MFM capacitor at V = 0 (film: Pca21 ZrO<sub>2</sub> (001), both electrodes: VN (111) with N termination), 8 cation planes thick, rock-salt VN strained to fit the film, abrupt single-domain model, polarization counted from cubic fluorite, at the interface that the polarization points away from
functional: r²SCAN+rVV10
remark: not checked against measurements; the electrode is strained by up to 5.0%; an electrode reconstructed; the film reconstructed here
number of contacts per unit area between film Zr and electrode V atoms: 16.3 per nm²
smallest interatomic separation between film-side Zr and electrode-side V: 3.08 Å
avg. contact length, film Zr to electrode V: 3.57 Å